Computed values

* α-quartz SiO2(0001) with 9.7 geminal silanols per nm², band of the bend of OH bonded to Si (the lower in wavenumber of 2 such; 3 modes per cell), 1.4 nm² cell: DFT-PBEsol (remark: such values missed their lab check in r2SCAN+rVV10) harmonic vibrational frequency (intensity-weighted average) 1001 cm^-1